Computed values

We ran transition-state theory on rev-vdW-DF2//r2SCAN+rVV10 on the reaction Ru(EtCp)2 → C14H17Ru* + H* (by C-H scission; Ru(EtCp)2 = bis(ethylcyclopentadienyl)ruthenium) at a full inhibitor layer of 1-hexene (bound by BuCHCH2 → C6H11* + ½ H2; 4.4 per nm²), less one molecule per cell, on clean (0001) facet of Ru (1.57 nm² cell, gas at 10 Pa) (remark: not checked against measurements; an unconfirmed saddle; with estimated vibrations) and found that its Arrhenius activation energy of the reaction from the adsorbed state (250 °C) is 0.52 eV, its log10 of the rate constant of the reaction from the adsorbed state in s⁻¹ (250 °C) is 7.8, its log10 of the reverse rate constant in s⁻¹ (250 °C) is 7.3 and its log10 of the reaction probability per collision (250 °C) is -3.0. We ran transition-state theory on r2SCAN+rVV10 on the reaction [C7H17NO2Si]H* + Ru(EtCp)2 → [C7H17NO2Si]Ru(EtCp)* + EtCpH (Ru(EtCp)2 = bis(ethylcyclopentadienyl)ruthenium) at a full inhibitor layer of (3-aminopropyl)triethoxysilane (bound by APTES + H* → SiC7H18NO2* + C2H6O; 0.7 per nm²) on model SiOCH: methylated a-SiO$_2$, 2.8 Si-CH$_3$ nm⁻², 1.4 OH nm⁻² (1.45 nm² cell, gas at 10 Pa) (remark: not checked against measurements; an unconfirmed saddle; one patch of a glass that a learned potential made; the slab may have a lower form; with estimated vibrations) and found that its Arrhenius activation energy of the reaction from the adsorbed state (250 °C) is 2.09 eV, its log10 of the prefactor of the reaction from the adsorbed state in s⁻¹ (250 °C) is 13.2, its log10 of the rate constant of the reaction from the adsorbed state in s⁻¹ (250 °C) is -7.0 and its log10 of the reaction probability per collision (250 °C) is -21.4. When the reaction [C2H5O]* + MoO2Cl2 → Cl* + [C2H5O]MoO2Cl at a full inhibitor layer of ethanol (bound by EtOH + OH* → C2H5O* + H2O; 3.4 per nm²) on amorphous MoO$_3$ with an OH density of 4.1 nm⁻², as a model of native Mo oxide (1.46 nm² cell, gas at 10 Pa) is calculated with transition-state theory on optB88-vdW//r2SCAN+rVV10 (remark: not checked against measurements; a structure isn't fully relaxed; from a constrained structure, not a true saddle; one patch of a glass that a learned potential made; with estimated vibrations), the Arrhenius activation energy of the reaction from the adsorbed state (400 °C) is 0.45 eV, the log10 of the rate constant of the reaction from the adsorbed state in s⁻¹ (400 °C) is 9.9, the log10 of the reverse rate constant in s⁻¹ (400 °C) is 10.4 and the log10 of the reaction probability per collision (400 °C) is -2.1. When the reaction O-H* + MoCl5 → O-MoCl4* + HCl at a full inhibitor layer of (dimethylamino)dimethyl(3,3,3-trifluoropropyl)silane (bound by SiMe2(C2H4CF3)(NMe2) + H* → SiC5H10F3* + C2H7N; 1.8 per nm²) on amorphous Al2O3 with 7.2 OH per nm² (1.11 nm² cell, gas at 10 Pa) is calculated with transition-state theory on r2SCAN+rVV10 (remark: not checked against measurements; an unconfirmed saddle; one patch of a glass that a learned potential made; the slab has a lower form; with estimated vibrations), the Arrhenius activation energy of the reaction from the adsorbed state (400 °C) is 1.17 eV, the log10 of the prefactor of the reaction from the adsorbed state in s⁻¹ (400 °C) is 13.8, the log10 of the reverse rate constant in s⁻¹ (400 °C) is 6.0 and the log10 of the reaction probability per collision (400 °C) is -8.3.